Task: estimate the DFT-r2SCAN result for oxygen vacancy in amorphous indium–tantalum oxide (In:Ta atomic ratio 5:1) (remark: a learned potential made the glass; not checked against measurements; the RPA puts such levels lower in energy; single trapped electrons weren't searched, and may be lower in hybrids; some of its traps are shallow in r2SCAN, and may ionise in a larger cell; at some sites another trap is over 1 eV lower).
Answer: σ[ε(+2/0)], site-to-site 0.59 eV and site-to-site standard deviation of the +2/0 thermodynamic transition level, allowing any energy-lowering hop in each charge state 0.59 eV

Task: estimate the r2SCAN on HSE06 geometries result for a substitutional Sc impurity at the Hf site paired with a substitutional Si impurity at the Hf site (Sc_Hf–Si_Hf) in HZO in Pc, #7 (polar orthorhombic phase, Hf and Zr in alternate (001) planes, charge 0, spin 1/2, about C1 symmetry, nucleus: O with 1 Si at 1.76 Å, 1 Zr at 2.50 Å and 1 Sc at 2.80 Å, with the most spin) (remark: a lower, rearranged state exists).
Answer: nuclear quadrupole coupling constant of ¹⁷O -10.2 MHz and Voronoi spin population of the atom 0.684 electrons

Task: estimate the DFT-r2SCAN result for cleavage along a (111) plane decorated with H interstitials in carbon in Fd-3m, #227 (1 H per 2 primitive in-plane unit cells (planar density 9.12 × 10¹⁴ cm⁻²), electrically neutral cell, fracture plane between layers initially 1.54 Å apart) (remark: the guests' form in the crystal is probably only metastable).
Answer: largest site magnetic moment with the two halves pulled rigidly apart by 2.2 Å 0.54 Bohr magnetons and maximum atomic moment m_max in the large-separation limit of rigid cleavage 0.55 Bohr magnetons

Task: estimate the PBE0-D3(BJ)//ωB97X-D3(BJ) result for the gas-phase protolysis SiH2(N(CH3)2)(NH2) + NH3 → SiH(N(CH3)2)(NH2)2 + H2 (remark: the same calculation in ωB97M-V missed its lab check on activation energies).
Answer: activation enthalpy ΔH‡ at 298 K for the singlet pathway from isolated reactants 116.6 kJ mol⁻¹

Task: estimate the PBE0-D3(BJ)/SMD//B3LYP-D4 result for the wet-etch step in which aqueous HF2⁻ breaks the Ti-O bond of the TiO2 cluster model Ti(OH)3-OTi(OH)3 (1 supplementary explicit water, [etchant] 1 mol/L, the new group coordinating to the metal as the first step) (remark: this method missed its lab check; the change with temperature is unreliable; the metal has fewer neighbors than in many solids, so may react far more easily than its film; the metal may hold too few waters; with so few waters the barrier may be far off; ωB97M-V's barriers on metals are below measured ones; forms with a further bridge, which can be much lower, were left out).
Answer: log10 of the per-bond transition state theory rate in s⁻¹ at 80 °C in 1 M etchant 5.1

Q: What does r2SCAN on HSE06 geometries give for Hf on Si's site next to Sn on Si's site in α-quartz SiO2 in P3221 (charge +1, spin 1/2, about C1 symmetry, nucleus: Sn with 4 O at 1.90 to 2.01 Å, part of the defect, 2.01 Å from the atom with the most spin)?
A: The Voronoi spin population of the atom is -0.009 electrons.

Task: estimate the RPBE on r2SCAN geometries result for Mg migration by the vacancy mechanism in RhAl in Pm-3m (on Rh's site, paired with a vacancy of Rh) (remark: not checked against measurements).
Answer: binding energy of the solute–vacancy pair (positive values mean binding) 0.19 eV

Task: estimate the r2SCAN+rVV10 result for the etch step *Ta + *OH + HF(g) + H2O(g) → *Ta-F + H2O(g) + H2O(g) (HF turning OH into H2O, with H2O as the proton's relay) on amorphous Ta2O5 with 4.7 OH per nm² (at a site with one Ta that starts bonded to O at 1.88, O at 1.89, O at 1.90, O at 1.91 and O at 2.05 Å, 1.27 nm² cell) (remark: one patch of a glass that a learned potential made; the saddle may be that of another motion; the surface is metastable, as it has a lower form).
Answer: Ta-F distance at the transition state (a bond that the reaction forms) 2.20 Å, O-H bond length at the saddle point, shorter of two new bonds 1.29 Å, O-H distance at the TS (longer of the two bonds formed) 2.40 Å, fluorine–hydrogen separation in the transition state for the bond that breaks 1.08 Å, oxygen–hydrogen separation in the transition state for the bond that breaks 0.97 Å and oxygen–tantalum separation in the transition state for the bond that breaks 1.95 Å

Task: estimate the HSE06 on r2SCAN geometries result for an O atom (bonded to 1 In and 2 Ga; 2.49 Å from the defect) at interstitial H (charge -1; as a hydroxyl; nearest metals Ga at 2.5 Å, Ga at 2.6 Å, In at 2.7 Å, In at 3.2 Å and Ga at 3.2 Å) in amorphous In-Ga oxide (In:Ga = 1:2) (remark: such values missed their lab check; a learned potential made the glass; metals trap two of the electrons, and in HSE06 such forms are almost never as stable as charge +1).
Answer: ¹⁷O QCC (C_Q) 5.29 MHz

Task: estimate the r2SCAN+rVV10 result for the reaction Ge-Ge + CH3OH → Ge-OCH3 + H-Ge of one molecule with one Ge-Ge bond in amorphous GeSe (at one 2.72 Å bond picked as typical, with the attacked Ge bonded to 2 Se and 1 Ge, and the leaving Ge to 2 Se and 2 Ge at angles of 114°, 115° and 127° to the bond) (remark: barely checked against measurements; a learned potential made the glass; probably about 0.2 eV too low, to judge by coupled cluster on molecules; includes a lasting rearrangement of the glass).
Answer: barrier height ΔE‡ relative to the infinitely separated molecule and glass 1.88 eV

Task: estimate the r2SCAN+rVV10 result for Ni_3 on β-Si3N4(10-10) (4.5 NH2 nm⁻² and 4.5 NH nm⁻²) (unreacted with the surface) (remark: this method missed its lab check; may include a change of the surface itself; an atom lies within the surface; the flat form isn't level).
Answer: E_upright/heaped − E_flat 0.16 eV

Q: What does r2SCAN ΔSCF on r2SCAN+rVV10 geometries give for a Cl atom (in Cl3Si; bonded to Si; one of 2 alike) of the adsorbed product of the step SiCl3* → SiCl2* + Cl* (earlier: Si2Cl6 dissociates at its bond to SiCl3; SiCl3 = trichlorosilyl) on bare wurtzite ZnO(10-10) (coverage 0.75 per nm²) (remark: not checked against measurements; the product may have lower forms)?
A: The EB(Cl 2p3/2) − EB(Cl 2p3/2, Cl bonded to Si in Si2Cl6 gas) is -2.11 eV, the ΔBE_initial(Cl 2p3/2) vs. Cl bonded to Si in Si2Cl6(g) is -1.00 eV and the final-state effect on the Cl 2p3/2 core-electron binding energy shift from Cl bonded to Si in gaseous Si2Cl6 is -1.11 eV.

Task: estimate the DFT-r2SCAN result for an Al vacancy near the interface of a SiO2 layer on the polar faces of Al0.25Ga0.75N (in Al0.25Ga0.75N, 3.9 Å from interface 2 (Al0.25Ga0.75N (000-1), N face, against SiO2), 4 N neighbours) (remark: one site in one model; not converged with the cell's size; an unsure charge correction; the same calculation in HSE06 missed its lab check).
Answer: Fermi level position above the Al0.25Ga0.75N VBM where the stable charge state changes between -2 and -3 1.63 eV

Task: estimate the RPBE on r2SCAN geometries result for dissolved Cd in Ta2N in P-31m (rich limits set by the pure elements or spontaneous vacancies, ignoring other compounds) (remark: not checked against measurements).
Answer: equilibrium interstitial diffusion activation energy Q in the Ta-rich limit, measured from its lowest-energy site 6.81 eV and equilibrium interstitial diffusion activation energy Q in the N-rich limit, measured from its lowest-energy site 7.99 eV

Q: What does HSE06 on r2SCAN geometries give for an O atom (bonded to 3 Ga; 2.73 Å from the defect) at an O vacancy (charge +2; the missing O was bonded to 3 Ga; nearest metals Ga at 1.8 Å, Ga at 2.3 Å, Ga at 2.4 Å, Ga at 2.5 Å and In at 3.5 Å) in a-InGaO (In:Ga = 1:5) (remark: such values missed their lab check; a learned potential made the glass)?
A: The ¹⁷O QCC (C_Q) is 6.36 MHz.

Q: What does ωB97M-V/SMD//B3LYP-D4 give for In–N bond cleavage in InF2(H2O)-NHIn(OH)2(H2O) (a cluster model of InN) by HF together with H3O⁺ in aqueous solution (pathway with the new ligand coordinating to the metal first, 3 additional explicit waters, preformed etchant complex at 1 mol/L) (remark: this method missed its lab check; the metal has fewer neighbors than in many solids, so may react far more easily than its film; the metal may hold too few waters; ωB97M-V's barriers on metals are below measured ones; forms with a further bridge, which can be much lower, were left out)?
A: The gas-phase electronic contribution to ΔG‡ at 25 °C is 164.0 kJ mol⁻¹, the implicit-solvent correction to the activation free energy at 25 °C is -84.0 kJ mol⁻¹, the zero-point vibrational energy (ZPVE) contribution to the Gibbs energy of activation at 25 °C is -0.6 kJ mol⁻¹, the thermal contribution to the activation enthalpy (excluding zero-point energy) at 25 °C is -4.7 kJ mol⁻¹ and the entropic barrier −TΔS‡ at 25 °C is 9.6 kJ mol⁻¹.

Task: estimate the PBE0-D3(BJ)//ωB97X-D3(BJ) result for the gas-phase dissociation Hf(CF3)(NMe2)3 → Hf(NMe2)3 + CF3 (remark: not checked against measurements).
Answer: BDE(0 K) 3.56 eV

Q: What does harmonic transition-state theory on RPBE//rev-vdW-DF2 give for MoF5* → MoF4* + F* on Mo(110) precovered with 3.6 C2H5/nm² (1.12 nm² of surface per periodic cell) (remark: it may split as it lands; may be too fast, as any rise to the separated fragments isn't counted)?
A: The log₁₀ of the forward rate constant kf (s⁻¹) at 200 °C is 8.1, the log₁₀ of the forward rate constant kf (s⁻¹) at 300 °C is 8.9 and the log₁₀ of the forward rate constant kf (s⁻¹) at 400 °C is 9.5.

Task: estimate the DFT-PBEsol result for cobalt in P6_3/mmc, #194 (under [2-1-10] uniaxial tensile stress).
Answer: ΔV/V0 at 8.8% tensile strain 2.8 % and ΔV/V0 at 10% tensile strain 2.9 %

Q: What does DFT-r2SCAN give for the 13 O atoms (those within 4 Å of the defect) at an O vacancy (charge +2; the missing O was bonded to 3 Ga; nearest metals Ga at 2.1 Å, Ga at 2.1 Å, Ga at 2.2 Å, Ga at 3.1 Å and Ga at 3.1 Å) in amorphous-phase Ga2O3 (remark: not checked against measurements; a learned potential made the glass; without the cell's charged background, about 0.2 eV higher per unit of positive charge)?
A: The mean O 1s binding energy shift in the initial-state approximation, relative to the same atoms without the defect is 0.46 eV.

Q: What does HSE06 on r2SCAN geometries give for an O atom (bonded to 2 In and 1 Zn; 3.91 Å from the defect) at an O vacancy holding one H (charge -1; as H on metal; the missing O was bonded to 2 In and 2 Zn; nearest metals In at 1.7 Å, In at 2.0 Å, Zn at 2.3 Å, Zn at 2.9 Å and Ga at 3.6 Å) in amorphous multicomponent oxide with In, Ga and Zn cations in a mole ratio of 5:1:3 (remark: such values missed their lab check; a learned potential made the glass; it may ionize in a larger cell; metals trap two of the electrons, and in HSE06 such forms are almost never as stable as charge +1)?
A: The ¹⁷O QCC (C_Q) is 5.45 MHz.

Q: What does B3LYP-D4/C-PCM give for the transition state in the aqueous cleavage of the Sn-N bond of Sn(OH)3-NHSn(OH)3 (a cluster model of the oxidised surface of a nitride of Sn) by OH⁻ (3 further explicit waters, etchant at 1 mol/L, hydrolysis; at this point: Sn-N breaks)?
A: The imaginary frequency (absolute value) is 103 cm-1.

Q: What does DD-PBE0 on HSE06 geometries give for a substitutional Ge impurity at the Al site paired with a substitutional Zr impurity at the Al site (Ge_Al–Zr_Al) in aluminum nitride (charge -1, spin 1/2, about Cs symmetry, nucleus: Al with 4 N at 1.85 to 1.90 Å, 3.34 Å from the atom with the most spin, mean of 2 alike) (remark: the isotropic part lacks core polarization)?
A: The ²⁷Al isotropic hyperfine coupling constant is 22.2 MHz and the ²⁷Al dipolar hyperfine coupling b (A∥ = a_iso + 2b) is 1.37 MHz.

Task: estimate the PBEsol ΔSCF on r2SCAN+rVV10 geometries result for a C atom (bonded to 3 H and N; one of 3 alike) of intact adsorbed AlH3(NMe3) on hydroxylated α-Al2O3(0001), with 15.3 bridging OH per nm² (coverage 0.73 per nm²) (remark: its lab check passed, but had no case like this).
Answer: C 1s core-level binding energy (CLBE, from the surface's pre-adsorption vacuum level, aligned to one measured peak) 290.85 eV

Task: estimate the HISS result for W on Si's site near the interface of SiO2 on Si3N4 (1.2 Å into the amorphous SiO2 from interface 2, at a site bonded to 1 N + 3 O) (remark: one site in one model; the same calculation in HSE06 missed its lab check).
Answer: effective correlation energy U_eff at charge state +1 2.28 eV

Q: What does LDA on r2SCAN+rVV10 geometries give for a polar Pca2_1 Hf0.5Zr0.5O2(001) slab between the N faces of two ZrN(111) electrodes shorted together (8 cation layers, ordered alloy, rock-salt ZrN strained to match the film, abrupt interfaces, single domain, polarization referenced to cubic fluorite) (remark: the same calculation in r2SCAN+rVV10 missed its lab check; the electrode is strained by up to 6.7%; an electrode reconstructed; includes any change in the interface's bonding)?
A: The ferroelectric modulation of the electron barrier height (polarisation away from minus towards the electrode) is -0.48 eV.

Q: What does PBEsol on r2SCAN geometries give for a substitutional Zn impurity at the Os site (Zn_Os) in OsAl in Pm-3m, #221 (remark: not checked against measurements)?
A: The dissolution energy of Zn with elemental bulk Zn and Os as reference states is 0.33 eV.

Task: estimate the DFT-PBEsol result for copper(I) iodide in F-43m, #216 (pure shear stress on the (111) plane in the [11-2] direction).
Answer: τ_true at shear strain γ = 42% 2.36 GPa, τ_true at shear strain γ = 45.5% 2.41 GPa, τ_true at shear strain γ = 49% 2.47 GPa, τ_true at shear strain γ = 52.5% 2.49 GPa, τ_true at shear strain γ = 53.4% 2.48 GPa and τ_true at shear strain γ = 54.2% 2.38 GPa

Task: estimate the ωB97M-V//ωB97X-D3(BJ) result for the gas-phase protolysis TiCl2F2 + HF → TiClF3 + HCl (remark: this method missed its lab check on activation energies).
Answer: activation enthalpy ΔH‡ at 298 K for the singlet pathway from isolated reactants 22.1 kJ mol⁻¹

Task: estimate the r2SCAN+rVV10//rev-vdW-DF2 result for H transfer from H2O2* to hfac* to form Hhfac* and OOH* on the Cu(111) surface (Hhfac: hexafluoroacetylacetone (enol), hfac: hexafluoroacetylacetonate) (remark: the same calculation in rev-vdW-DF2 missed its lab check; a lower minimum lies just before the saddle; the top lies below the separated reactants or products).
Answer: activation energy relative to the separately adsorbed reactants 0.07 eV

Task: estimate the ωB97X-D3(BJ) result for the reactant complex of the gas-phase oxidative addition WCp2 + SiH2Cl2 → W(SiH2Cl)Cp2Cl (multiplicity = 3).
Answer: Si–Cl separation for the bond that undergoes scission in the reaction 2.29 Å, Mayer bond order for the silicon–chlorine bond that undergoes cleavage in the reaction 0.71, W–Si separation for the bond created by the reaction 2.54 Å, Mayer bond order for the tungsten–silicon bond established in the course of the reaction 0.72, W–Cl separation for the bond created by the reaction 3.22 Å and Mayer bond order for the tungsten–chlorine bond established in the course of the reaction 0.25

Q: What does rev-vdW-DF2 give for cyclo[CCCH2CH2CCHCH2CH2]_ads → cyclo[CCCH2CH2CCCH2CH2]_ads + H_ads at the iridium (100) surface?
A: The C-H bond length in the transition state (breaking bond) is 1.46 Å, the magnitude of the imaginary frequency at the transition state in the rigid-slab approximation is 639 cm-1, the Q_ads^TS (Bader, net) is -0.56 e and the zero-point energy correction to the forward activation energy is -0.13 eV.